With DFT-r2SCAN, we obtain for an In atom (bonded to 5 O; 3.68 Å from the defect) at interstitial H (charge -1; as H on metal; nearest metals Zn at 1.7 Å, In at 2.1 Å, Ga at 2.2 Å, In at 3.2 Å and In at 3.7 Å) in In-Ga-Zn oxide (amorphous, 4:1:1 metal atomic ratio) (remark: such values missed their lab check, which had only other elements; a learned potential made the glass; usually not the lowest form at this charge; includes a lasting rearrangement of the glass) a ¹¹⁵In quadrupolar coupling constant C_Q of -145 MHz and a η (EFG) of 0.84.
With RPBE ΔSCF on r2SCAN+rVV10 geometries, we obtain for a surface Ru atom (bonded to 6 Al and 4 Ru, and to Cl of the adsorbate; 0.1 Å above the adsorbate-free surface's top heavy atom; one of 2 alike) beside intact adsorbed SiH2Cl2 on RuAl(110) (clean surface) (coverage = 1.00/nm2) (remark: its lab check passed, but had no case like this; at best metastable, as a reacted form is lower) a ruthenium 3d5/2 core-electron binding energy shift (ΔCEBE) from the same level in the substrate of -0.01 eV.
Calculations on a free-standing (101) film of 5 cation layers cut from tetragonal (P42/nmc) HfO2 (indexed on a 3.6 × 3.6 × 5.2 Å cell, with 4 H2O taken up on each face per 45 Å² cell) with r2SCAN+rVV10 (remark: not checked against measurements; it may have no barrier to the lower form; some molecules are loosely bound and turn easily; sensitive to the arrangement of H; only metastable) yield a mean bond distance of OH bridging 2 cations on the side with the higher vacuum level of 2.13 Å, a mean Bader charge on OH coordinated to 2 cations on the higher-vacuum-level side of -0.68 e, a mean Bader charge of H2O bound to no cations (at the face with the higher vacuum level) of 0.00 e, an average bond length d of H2O with 1 cation neighbor on the higher-vacuum-level side of 2.31 Å and an average Bader charge of H2O bonded to 1 cation on the surface with the higher vacuum level of 0.02 e.
Calculations on H adsorbed on clean NiAl(110), coverage 1.1 nm⁻² (0.92 nm^2 surface supercell) with r2SCAN+rVV10 yield a number of severed backbonds in the slab cell of 0.0.
With transition-state theory on r2SCAN+rVV10, we obtain for one Kr atom in glassy SiO2 (closest guest–host pair Kr···O at 2.69 Å, in one cell's bottleneck, bounded by a ring of 8 Si plus 8 O and centred 2.05 Å from the nearest atom of the glass without the guest) (remark: not checked against measurements; a learned potential made the glass; may hold only below about 10^5 Pa; uncertain by an order of magnitude or more) a log10 of that cell's dilute-gas permeability in mol/(m s Pa) at 25 °C of -42.1.
Calculations on gaseous Si(vinyl)F (name: fluoro(vinyl)silicon) with binary-encounter-Bethe (BEB) theory on Hartree-Fock orbitals with an ωB97M-V threshold (remark: not checked against measurements) yield a σ_max (total electron-impact ionization) of 8.68 Å² and an electron energy at which the ionization cross section peaks of 74 eV.
With ωB97X-D3(BJ), we obtain for gaseous SnMe3(NC4H8)⁻ (doublet, anion of: trimethyl(pyrrolidino)tin) (remark: the ion is at best metastable) a max. Hirshfeld spin population per Me ligand of 0.22 and a Hirshfeld spin population on the pyrrolidino ligand of 0.26.
Calculations on La2Ni5B4 in C2/m (r2SCAN structure, axes b < c < a) with r2SCAN + Boltzmann transport with a constant mean free path (remark: this method missed its lab check; the bands' parts of the mean Hall coefficient nearly cancel, so unequal scattering could change even its sign; so anisotropic that a polycrystal's value can lie far from the mean) yield a direction-averaged ordinary low-field Hall coefficient R_H at 295 K (negative for electrons) of -0.257 ×10⁻¹⁰ m³/C.
Calculations on a V_Zr center in HfZrO4 in No. 7 (polar orthorhombic phase, Hf and Zr in alternate (001) planes, charge -4, atom: Hf with 7 O at 1.98 to 2.29 Å, 3.4 Å from the defect) with DFT-r2SCAN yield a QTAIM atomic charge of Hf in the ground state of 2.62 e and a change in Hf Bader charge relative to the perfect crystal of -0.04 e.
With r2SCAN+rVV10, we obtain for MoCl5 adsorbed on a full inhibitor layer of 3-hexyne (bound by hexyne → C6H9* + ½ H2; 3.4 per nm²) on bare W(110) slab (simulation cell cross-section 1.48 nm²) (remark: not checked against measurements; the adsorbed precursor is ionized, so this holds only at about one per cell) an energy of molecular adsorption, with negative values meaning bound of -1.55 eV.
Calculations on a surface Ru atom (bonded to 9 Ru, and to Si of the adsorbate; 0.1 Å above the adsorbate-free surface's top heavy atom; one of 2 alike) beside the adsorbed product of the step SiMe3* → SiMe2* + Me* (earlier: SiMe3(NMe2) dissociates at its bond to NMe2) on Ru(0001) (clean surface) (coverage = 0.99/nm2) with r2SCAN on r2SCAN+rVV10 geometries (remark: the product may have lower forms) yield a Q_Bader of Ru (ground state) of -0.26 e and an atoms-in-molecules (AIM) charge on Ru with the core vacancy present and its charge counted of -0.52 e.
Calculations on N_O in low-density a-InGaZnO4 (4.75 g/cm³) (where the host O had one 1.81 Å bond to Ga and two bonds to In of 2.05 and 2.21 Å) with DFT-HSE06 (remark: a learned potential made the glass; not checked against measurements, and a related check on crystals missed; a single hole may be bound too weakly; one site in one model; may include the glass's own relaxation) yield an effective correlation energy U_eff of 0.70 eV.